First-principles data

| crystal | symmetry | system | functional | remark | result |
|---|---|---|---|---|---|
| HfAs2 | Pnma | interstitial Si | r²SCAN | - | partial atomic volume of a single added Si atom 23.8 Å^3; net cell magnetic moment change ΔM for one added Si atom 0.00 μ_B |
| Gd$_{2}$Si$_{2}$O$_{7}$ | P2$_{1}$/c, no. 14 | silicon self-interstitial (Si$_\text{i}$) | r²SCAN | - | partial atomic volume of a single added Si atom 29.7 Å^3; net cell magnetic moment change ΔM for one added Si atom 0.00 μ_B |
| Sr$_{2}$GeO$_{4}$ | Pna2$_{1}$, no. 33 | silicon interstitial defect (Si$_\text{i}$) | r²SCAN | - | partial atomic volume of a single added Si atom 33.7 Å^3; net cell magnetic moment change ΔM for one added Si atom 2 μ_B |
| Ta$_{6}$CN$_{2}$ | P$\bar{3}$1m, no. 162 | silicon interstitial defect (Si$_\text{i}$) | r²SCAN | with one N atom pushed out of its site | partial atomic volume of a single added Si atom 17.0 Å^3 |
| YRuO3 | Pnma | interstitial Si | r²SCAN | - | partial atomic volume of a single added Si atom 13.1 Å^3; net cell magnetic moment change ΔM for one added Si atom 0.00 μ_B |
| BaNi12B6 | R-3m | interstitial Si | r²SCAN | with one B atom pushed out of its site | partial atomic volume of a single added Si atom 16.0 Å^3 |
| Hf2ZrNi4Si4 | Immm | interstitial Si | r²SCAN | - | partial atomic volume of a single added Si atom 17.9 Å^3; net cell magnetic moment change ΔM for one added Si atom 0.00 μ_B |
| Sr2Fe2OSe2F2 | I4/mmm | interstitial Si | r²SCAN | - | partial atomic volume of a single added Si atom 38.3 Å^3; net cell magnetic moment change ΔM for one added Si atom 0.00 μ_B |
| Al$_{4}$Zr$_{2}$C$_{5}$ | R$\bar{3}$m, no. 166 | silicon interstitial defect (Si$_\text{i}$) | r²SCAN | - | partial atomic volume of a single added Si atom 1.6 Å^3; net cell magnetic moment change ΔM for one added Si atom 0.00 μ_B |